{"compound": "tetragonal AgAlGeS₄", "space_group": "No. 82", "system": "(100) facet, slab: large", "method": "the study of adsorption in HSE06 (starting from r2SCAN's structures)", "adsorption energy E_ads of CO calculated with the HSE06 hybrid functional [eV]": -0.30}
{"compound": "CuAlSn2P4", "space_group": "Pmn21", "system": "(010) surface, slab: large", "method": "the study of adsorption in HSE06 (starting from r2SCAN+rVV10's structures)", "adsorption energy E_ads of CO calculated with the HSE06 hybrid functional [eV]": -0.47}
{"compound": "Li2IrO3", "space_group": "P21/m", "system": "(001) surface, slab: large", "method": "the study of adsorption in HSE06 (starting from r2SCAN's structures)", "adsorption energy E_ads of CO calculated with the HSE06 hybrid functional [eV]": -0.82}
{"compound": "monoclinic PbBiCu₃O₄", "space_group": "No. 13", "system": "(100) facet, slab: large", "method": "the study of adsorption in HSE06 (starting from r2SCAN's structures)", "adsorption energy E_ads of CO calculated with the HSE06 hybrid functional [eV]": -0.29}
{"compound": "monoclinic CuInW₂O₈", "space_group": "No. 15", "system": "(010) facet, slab: large", "method": "the study of adsorption in HSE06 (starting from r2SCAN's structures)", "adsorption energy E_ads of CO calculated with the HSE06 hybrid functional [eV]": -0.75}
{"compound": "monoclinic AgTaO₃", "space_group": "No. 12", "system": "(001) facet, slab: large", "method": "the study of adsorption in HSE06 (starting from r2SCAN's structures)", "adsorption energy E_ads of CO calculated with the HSE06 hybrid functional [eV]": -0.73}
{"compound": "AgInW2O8", "space_group": "P2/c", "system": "(010) surface, slab: large", "method": "the study of adsorption in HSE06 (starting from r2SCAN's structures)", "adsorption energy E_ads of CO calculated with the HSE06 hybrid functional [eV]": -0.43}
{"compound": "Cu2ZnSiSe2S2", "space_group": "P-4c2", "system": "(100) surface, slab: large", "method": "the study of adsorption in HSE06 (starting from r2SCAN's structures)", "adsorption energy E_ads of CO calculated with the HSE06 hybrid functional [eV]": -0.72}
{"compound": "monoclinic AgCuZnSiS₄", "space_group": "No. 7", "system": "(010) facet", "method": "the study of adsorption in HSE06 (starting from r2SCAN's structures)", "adsorption energy E_ads of CO calculated with the HSE06 hybrid functional [eV]": -0.45}
{"compound": "monoclinic AgCuReCl₆", "space_group": "No. 4", "system": "(001) facet, slab: large", "method": "the study of adsorption in HSE06 (starting from r2SCAN+rVV10's structures)", "adsorption energy E_ads of CO calculated with the HSE06 hybrid functional [eV]": -0.49}
{"compound": "monoclinic Na₂HfTe₃", "space_group": "No. 12", "system": "(101̄) facet, slab: large", "method": "the study of adsorption in HSE06 (starting from r2SCAN+rVV10's structures)", "adsorption energy E_ads of CO calculated with the HSE06 hybrid functional [eV]": -0.68}
{"compound": "chalcopyrite BeSiAs2", "space_group": "I-42d", "system": "(100) surface, slab: large", "method": "the study of adsorption in HSE06 (starting from r2SCAN's structures)", "adsorption energy E_ads of CO calculated with the HSE06 hybrid functional [eV]": -0.99}
{"compound": "tetragonal HfZnAs₂", "space_group": "No. 122", "system": "(100) facet, slab: large", "method": "the study of adsorption in HSE06 (starting from r2SCAN's structures)", "adsorption energy E_ads of CO calculated with the HSE06 hybrid functional [eV]": -0.96}
{"compound": "monoclinic YSc₂Ge₆SbTe₁₂", "space_group": "No. 12", "system": "(133̄) facet, slab: large", "method": "the study of adsorption in HSE06 (starting from r2SCAN+rVV10's structures)", "adsorption energy E_ads of CO calculated with the HSE06 hybrid functional [eV]": -0.52}
{"compound": "orthorhombic CsCuHfS₃", "space_group": "No. 63", "system": "(130) facet, slab: large", "method": "the study of adsorption in HSE06 (starting from r2SCAN+rVV10's structures)", "adsorption energy E_ads of CO calculated with the HSE06 hybrid functional [eV]": -0.52}
{"compound": "monoclinic Ac₂MgZrTe₆", "space_group": "No. 14", "system": "(101̄) facet, slab: large", "method": "the study of adsorption in HSE06 (starting from r2SCAN+rVV10's structures)", "adsorption energy E_ads of CO calculated with the HSE06 hybrid functional [eV]": -0.41}
{"compound": "orthorhombic MgScCrS₄", "space_group": "No. 74", "system": "(110) facet, slab: large", "method": "the study of adsorption in HSE06 (starting from r2SCAN's structures)", "adsorption energy E_ads of CO calculated with the HSE06 hybrid functional [eV]": -0.68}
{"compound": "monoclinic Cu₃Mn₂TaO₆", "space_group": "No. 12", "system": "(010) facet, slab: large", "method": "the study of adsorption in HSE06 (starting from r2SCAN's structures)", "adsorption energy E_ads of CO calculated with the HSE06 hybrid functional [eV]": -0.23}
{"compound": "rhombohedral LiScTe₂", "space_group": "No. 166", "system": "(101̄4) facet, slab: large", "method": "the study of adsorption in HSE06 (starting from r2SCAN+rVV10's structures)", "adsorption energy E_ads of CO calculated with the HSE06 hybrid functional [eV]": -0.58}
{"compound": "Nb6I13F", "space_group": "C2221", "system": "(010) surface", "method": "the study of adsorption in HSE06 (starting from r2SCAN+rVV10's structures)", "adsorption energy E_ads of CO calculated with the HSE06 hybrid functional [eV]": -0.68}
{"compound": "monoclinic LiCuHf₂N₂Se₂", "space_group": "No. 10", "system": "(001) facet, slab: large", "method": "the study of adsorption in HSE06 (starting from r2SCAN's structures)", "adsorption energy E_ads of CO calculated with the HSE06 hybrid functional [eV]": -0.95}
{"compound": "Mg2NiF6", "space_group": "P42/mnm", "system": "(110) surface", "method": "the study of adsorption in HSE06 (starting from r2SCAN's structures)", "adsorption energy E_ads of CO calculated with the HSE06 hybrid functional [eV]": -0.63}
{"compound": "Sm2ZrS5", "space_group": "Pnma", "system": "(001) surface", "method": "the study of adsorption in HSE06 (starting from r2SCAN's structures)", "adsorption energy E_ads of CO calculated with the HSE06 hybrid functional [eV]": -0.38}
{"compound": "NiCoCrNbO6", "space_group": "R-3", "system": "(0001) surface", "method": "the study of adsorption in HSE06 (starting from r2SCAN+rVV10's structures)", "adsorption energy E_ads of CO calculated with the HSE06 hybrid functional [eV]": -0.39}